PBEsol+D3(BJ) predicts that monoclinic Cu2CdSnO4 in C2 has a net magnetic moment of 0.0 μB per atom.

hybrid DFT (HSE06) gives triclinic NbZrW2C4 in P-1 a calculated band gap of 0.0 eV.

DFT (r2SCAN) gives trigonal CdHg3Zn4Se8 in P3m1 (biaxially strained by -0.8% in the (10-10) plane) an energy relative to the unstrained cell of 0.917 meV/atom and a mean in-plane stress, positive in tension of -0.710 GPa.

DFT-PBEsol predicts that monoclinic MoMnBr5 in C2/c has a formation energy of -0.6 eV per atom.

DFT (r2SCAN) predicts that orthorhombic FeCo4Cu3 in Pmmm (biaxially strained by +1% in the (100) plane) has a net magnetic moment of 1.3 μB per atom.

hybrid DFT (HSE06) gives CoCl3 in R-3 a calculated smallest direct gap of 3.437 eV.

r²SCAN+D3(BJ)-ATM predicts that HfZr3Si8 in Cm (Imm2 order) has a density of states within about 0.4 eV of the Fermi level of 0.252 states/eV per atom.

DFT-PBEsol gives Nb7Mo in I4/mmm a density of states within about 0.2 eV of the Fermi level of 1.275 states/eV per atom, a shear modulus (Hill average) of 26.80 GPa, a Young's modulus (Hill average) of 76.83 GPa, an elastic constant C11 of 222.7 GPa, an elastic constant C12 of 205.0 GPa and an elastic constant C13 of 149.7 GPa.